Task: estimate the HSE06 result for Ti5WC3 (P3m1).
Answer: calculated band gap 0.00 eV

Task: estimate the r2SCAN result for MgScCuSn (F-43m).
Answer: volume 19.2 Å³ per atom

Q: What does MACE-MPA-0 (machine-learned potential) give for ordered In2Si1.5Ge0.5O7 (Pm)?
A: The formation energy is -2.18 eV per atom.

Task: estimate the PBEsol result for BaMn2NAs (I4mm).
Answer: formation energy -0.57 eV per atom

Task: estimate the HSE06 result for Cu4SnBi (F-43m).
Answer: calculated band gap 0.00 eV

Task: estimate the HSE06 result for MoIr (P4/mmm) (in the VIr lattice).
Answer: calculated band gap 0.00 eV
Experiment gives unstrained MoIr (Pmma) a band gap of 0 eV (a metal, no gap).

Task: estimate the HSE06 result for BaLaPd2P2 (C2/m).
Answer: density of states within about 0.4 eV of the Fermi level 0.216 states/eV per atom

Q: What does M06-HF give for MgSnPSb (I2_12_12_1)?
A: The calculated band gap is 4.78 eV.

Task: estimate the PBEsol result for Nowotny–Juza lithium zinc phosphide (-2% (111) biaxial strain).
Answer: energy relative to the unstrained cell 7.662 meV/atom and mean in-plane stress, positive in tension -3.746 GPa

Task: estimate the LDA result for Na2H2S (C2/c).
Answer: volume 13.6 Å³ per atom

Task: estimate the MACE-MPA-0 (machine-learned potential) result for MgHg2S3 (Cc) (remark: without LO-TO splitting).
Answer: highest zone-center phonon 313 cm⁻¹

Task: estimate the mBEEF result for Tl2SbBi (I-42d).
Answer: formation energy 0.04 eV per atom